Calculated properties

[r²SCAN] orthorhombic ordered Mg₀.₂₅Cd₀.₂₅Zn₀.₅Se (#25), Hg replacing Mg, 1 in 4: substitution energy = 2.46 eV
[rVV10] orthorhombic AgCl₃Co (#36) (remark: not the ground state; doubtful: two programs disagree under rVV10): mean electron effective mass = 3.42 electron masses
[r²SCAN] orthorhombic EuIrSn₂(010) surface (#63), 11.0 Å film: net magnetic moment = 1.73 μB per atom
[HSE] monoclinic Co₂Ni₈Zn(100) surface (#12), 6.1 Å film: net magnetic moment = 0.96 μB per atom
[DFT-LDA] hexagonal C₂SZr₃ (#194), Si replacing C, 1 in 16 (remark: doubtful: it includes the strain energy of another functional's geometry): substitution energy = 2.33 eV
[DFT-LDA] tetragonal Ba₂NiO₄ (#139) (remark: doubtful: it includes the strain energy of another functional's geometry): formation energy = -2.25 eV per atom
[rVV10] monoclinic Cl₆Mg₂Mn (#12), nanosheet, 1 layer: cleavage energy = 0.23 J/m²
[r²SCAN] tetragonal B₄Y (#127), Sr replacing Y, 1 in 8: substitution energy = 1.51 eV